The etch step *Zr + *NH2 + HCl(g) → *Zr-Cl + NH3(g) (HCl turning NH2 into NH3; once the site has reacted with 2 HCl) on clean ZrN(100) slab (in-plane supercell area: 1.36 nm2) was studied in r2SCAN+rVV10, where its bond distance of the new Zr–Cl bond in the final state equals 2.91 angstrom.